First-principles data

PBEsol ΔSCF on r2SCAN+rVV10 geometries run on pristine tungsten (110) substrate, surface W atom (bonded to H and 10 W, and to Si of the adsorbate; level with the adsorbate-free surface's top heavy atom) beside reacted SiH2Cl2 (split into SiH2 (on W) and 2 × Cl (on W)), areal coverage of 0.88 per square nanometer (remark: its lab check passed, but had no case like this; other products may be lower) finished: binding energy of the W 4f7/2 photoemission line (zero at the Fermi level, calibrated using one measured line) = 31.11 eV, binding energy offset of the tungsten 4f7/2 photoemission peak from the substrate's own peak = -0.28 eV